Formula  Space group  Functional  Interband ε_2 at 3 eV  Interband ε_2 at 5 eV
In6Cu6Ca  Immm, No. 71  r2SCAN  12  5.0